[optB88-vdW] NbO(1 1 0) surface [Pm-3m], t_film = 9.9 Å: work function = 3.42 eV
[GGA-PBEsol] CoFe4Si, (101)-oriented film, thickness ≈ 11 Å, indices referred to the ordered cell, Os substituted for the outermost Fe: work function = 5.04 eV
[LDA] FeRuLaP2(1 0 0) surface [I-4m2], t_film = 9.8 Å: work function = 4.44 eV
[HSE06] Pt3V2(1 1 0) surface [I4/mmm], t_film = 3.8 Å: work function = 4.87 eV
[r²SCAN] Co3Si(1 0 0) surface [I4/mmm], t_film = 7.1 Å (remark: doubtful): work function = 4.51 eV
[rMS-RPBEl] CrAl12, (001) film, about 8 Å thick, with Ga for the outermost Al: work function = 4.08 eV
[LDA] SnZrMg, (001)-oriented film, thickness ≈ 8 Å, indices referred to the ordered cell, Ge substituted for the outermost Sn: work function = 4.28 eV
[r2SCAN+SOC] BaY4In5 [P4/mmm], (110) surface, 10.7 Å film: work function = 3.31 eV
[HSE06] Mg2PtAl [P63/mmc], (0001) surface, 12.9 Å film (remark: doubtful): work function = 3.02 eV
[r²SCAN] NiPdCo4(0 1 0) surface [Amm2], t_film = 5.1 Å: work function = 4.53 eV
[GGA-PBEsol] Ga2PtY2, (010)-oriented film, with a thickness of about 8 Å, orientation given in the ordered crystal's own axes: work function = 3.83 eV
[LDA] RhIrTi4(1 0 1) surface [P4/mmm], t_film = 8.7 Å: work function = 3.56 eV
[GGA-PBEsol] AlFe3(1 0 0) surface [I4/mmm], t_film = 10.0 Å: work function = 4.85 eV
[r2SCAN+rVV10] MnBaPF(1 0 0) surface [P4/nmm], t_film = 5.9 Å: work function = 2.44 eV
[N12] Mo3W2V3(0 1 0) surface [Immm], t_film = 10.9 Å: work function = 4.37 eV
[AM05] MoW2Nb2(1 1 0) surface [Fmm2], t_film = 6.5 Å: work function = 3.54 eV
[HSE12s+SOC] InPdPtLa(11-20) surface [R3m], t_film = 6.9 Å: work function = 3.47 eV
[r²SCAN] Rh2InSn [I4/mmm], (100) surface, 4.4 Å film: work function = 4.54 eV
[GGA-PBEsol] InSc2N3(1 0 0) surface [P4/nmm], t_film = 4.8 Å (remark: doubtful): work function = 3.98 eV
[optB86b-vdW] Mg2Ir3Zn6 [C2/m], (100) surface, 8.6 Å film: work function = 4.14 eV
[HSE03] SnPdAuAg(11-20) surface [P3m1], t_film = 6.2 Å: work function = 4.39 eV
[GGA-PBEsol] Sb2Te5, neutral Sb-on-Te antisite (4-fold site) in a sheet, 35-atom supercell: work function = 4.99 eV
[HISS] GaInSSe(1 0 0) surface [P2/m], t_film = 18.9 Å: work function = 4.84 eV
[r2SCAN+D3(BJ)] PtTaTe5 [Cmcm], two-dimensional crystal, 2-layer stack: work function = 4.83 eV
[GGA-PBEsol] FeTi4(1 1 0) surface [I4/m], t_film = 15.0 Å: work function = 3.85 eV
[GGA-PBEsol] PdVS2(11-20) surface [P-6m2], t_film = 6.1 Å: work function = 4.71 eV
[rev-vdW-DF2] Cu2RhBa(11-20) surface [R-3m], t_film = 4.3 Å: work function = 3.77 eV
[mBEEF] AuAg4, (001) film, about 10 Å thick ({100} on the underlying cubic axes), with Li for the outermost Ag: work function = 2.93 eV
[HSE06] SnAg2Au(1 0 0) surface [I-4m2], t_film = 8.6 Å: work function = 4.32 eV
[GGA-PBEsol] CuIrCa4(0 0 1) surface [C2/c], t_film = 8.0 Å: work function = 2.70 eV
[vdW-DF2] Rh2PrSi2(1 0 0) surface [I4/mmm], t_film = 4.0 Å: work function = 4.40 eV
[r²SCAN] TaSe2, Te-for-Se substitution in a sheet, 1 in every 24 substituted: work function = 5.50 eV